DFT (PBEsol) run on AgSe (I4/m), uniaxial [001] strain of -1.2% finished: density of states within about 0.2 eV of the Fermi level = 0.314 states/eV per atom, energy relative to the unstrained cell = 1.378 meV/atom, uniaxial stress, positive in tension = -1.612 GPa
r2SCAN meta-GGA run on Mo2N2RuV (Amm2) finished: density of states within about 0.2 eV of the Fermi level = 0.857 states/eV per atom
r2SCAN meta-GGA run on D019 Ir3W (P6_3/mmc), under biaxial strain of -0.8% in the (11-20) plane finished: density of states within about 0.2 eV of the Fermi level = 0.510 states/eV per atom, energy relative to the unstrained cell = 4.545 meV/atom, mean in-plane stress, positive in tension = -6.372 GPa
r2SCAN meta-GGA run on GaNiTa (P-62m), under biaxial strain of +2% in the (0001) plane finished: density of states within about 0.2 eV of the Fermi level = 0.474 states/eV per atom, energy relative to the unstrained cell = 8.009 meV/atom, mean in-plane stress, positive in tension = 4.325 GPa
HSE06 hybrid DFT run on YbPt5 (Cm), +2% biaxial strain in the (001) plane finished: density of states within about 0.2 eV of the Fermi level = 0.825 states/eV per atom
DFT (PBEsol) run on CaCd4Sr5 (P4/mmm), under biaxial strain of -1% in the (001) plane finished: density of states within about 0.2 eV of the Fermi level = 0.796 states/eV per atom, energy relative to the unstrained cell = 1.208 meV/atom, mean in-plane stress, positive in tension = -0.463 GPa
r2SCAN meta-GGA run on GeNiTi (P-62m) finished: density of states within about 0.2 eV of the Fermi level = 0.598 states/eV per atom
HSE06 hybrid DFT run on NbMoTe4 (Amm2), +1.6% uniaxial strain along [100], other dimensions held finished: density of states within about 0.2 eV of the Fermi level = 0.350 states/eV per atom
HSE12s run on Ag5Sc4Zr (P4/mmm) finished: density of states within about 0.2 eV of the Fermi level = 0.721 states/eV per atom
DFT (PBEsol) run on Li3Ni7 (C2/m) finished: density of states within about 0.2 eV of the Fermi level = 1.064 states/eV per atom, spin polarisation near the Fermi level = -43.23 %, largest spin moment on one atom = 0.485 μB
optB88-vdW run on Nb3Si2 (P4/mbm) finished: density of states within about 0.2 eV of the Fermi level = 0.694 states/eV per atom
optB88-vdW run on Ag2Cu2Ru3 (I4mm) finished: density of states within about 0.2 eV of the Fermi level = 1.025 states/eV per atom
DFT-LDA run on Ge2Hf3SiZr3 (P-62m) finished: density of states within about 0.2 eV of the Fermi level = 0.606 states/eV per atom
r2SCAN meta-GGA run on Ta5W4Mo (P4/mmm), -1.5% uniaxial strain along [110] finished: density of states within about 0.2 eV of the Fermi level = 0.668 states/eV per atom, energy relative to the unstrained cell = 2.138 meV/atom, uniaxial stress, positive in tension = -2.916 GPa
DFT (PBEsol) run on Ga2InP5Y2 (I4mm) finished: density of states within about 0.2 eV of the Fermi level = 0.332 states/eV per atom
r2SCAN meta-GGA run on AgCuBi (I4/mmm), +1.2% uniaxial strain along [100] finished: density of states within about 0.2 eV of the Fermi level = 0.421 states/eV per atom, energy relative to the unstrained cell = 0.648 meV/atom, uniaxial stress, positive in tension = 0.843 GPa
DFT (PBEsol) run on Cu4IrTi (F-43m), (001) biaxial strain, ε_∥ = +2.4%, ε_⊥ = 0 finished: density of states within about 0.2 eV of the Fermi level = 0.825 states/eV per atom, energy relative to the unstrained cell = 19.36 meV/atom, mean in-plane stress, positive in tension = 9.843 GPa
vdW-DF-C09 run on LaO3V (Imma) finished: density of states within about 0.2 eV of the Fermi level = 0.746 states/eV per atom, largest spin moment on one atom = 1.192 μB [lab value: LaO3V (distorted perovskite): ordered moment = 1.3 μB (for V, 4.2 K, neutron diffraction)]
DFT (PBEsol) run on KSe2Tm (R-3m) finished: density of states within about 0.2 eV of the Fermi level = 2.253 states/eV per atom, mean Fermi velocity = 0.559 10⁵ m/s, spin polarisation near the Fermi level = -90.40 %, largest spin moment on one atom = 1.587 μB
EV93 run on Ti2Nb2MoNi (P4mm), +1.5% biaxial strain in the (110) plane finished: density of states within about 0.2 eV of the Fermi level = 1.055 states/eV per atom
revTPSS run on NiRu7 (Fm-3m) finished: density of states within about 0.2 eV of the Fermi level = 0.901 states/eV per atom
LAK run on Pt2Si (P-62m) finished: density of states within about 0.2 eV of the Fermi level = 0.197 states/eV per atom
r²SCAN+rVV10 run on AuPd2Te6 (P-31m), under biaxial strain of +2.4% in the (0001) plane finished: density of states within about 0.2 eV of the Fermi level = 0.507 states/eV per atom, energy relative to the unstrained cell = 10.03 meV/atom, mean in-plane stress, positive in tension = 2.683 GPa
OFR2 run on Co2NbRu2Zr (Imm2), in the unit cell of TiNbRu2Co2 finished: density of states within about 0.2 eV of the Fermi level = 1.102 states/eV per atom
WC run on Al6TiW (C2/m), uniaxial [100] strain of +0.5% finished: density of states within about 0.2 eV of the Fermi level = 0.237 states/eV per atom
rev-vdW-DF2 run on S4Se2Sn2W (P-6m2), in the unit cell of WMo2S4Se2 finished: density of states within about 0.2 eV of the Fermi level = 0.296 states/eV per atom
optB86b-vdW run on CrRuTe (Cmcm), P = 4 GPa finished: density of states within about 0.2 eV of the Fermi level = 1.079 states/eV per atom
HSE06 hybrid DFT run on Ca3Ni2Sr2 (C2/m) finished: density of states within about 0.2 eV of the Fermi level = 0.382 states/eV per atom, shear modulus (Hill average) = 11.60 GPa, Young's modulus (Hill average) = 29.52 GPa, Poisson's ratio (Hill average) = 0.273, longitudinal speed of sound in a polycrystal = 3.510 km/s, transverse speed of sound in a polycrystal = 1.962 km/s
HISS run on Al3Pd2U (P6/mmm) (remark: not the ground state) finished: density of states within about 0.2 eV of the Fermi level = 0.307 states/eV per atom, spin polarisation near the Fermi level = -17.24 %, largest spin moment on one atom = 2.587 μB [lab value: ordered moment = 0.85 μB (hexagonal, for U)]
MS2 run on SeTeZr (P2_1/m) finished: density of states within about 0.2 eV of the Fermi level = 0.122 states/eV per atom
WC run on Ag4Au5Zn (P2/m), uniaxial [100] strain of -0.5% finished: density of states within about 0.2 eV of the Fermi level = 0.273 states/eV per atom
DFT (PBEsol) run on Ca2Ir4InSi3 (P-4m2) finished: density of states within about 0.2 eV of the Fermi level = 0.401 states/eV per atom, shear modulus (Hill average) = 49.17 GPa, Young's modulus (Hill average) = 133.5 GPa, elastic constant C11 = 209.6 GPa, elastic constant C12 = 125.1 GPa, elastic constant C13 = 126.6 GPa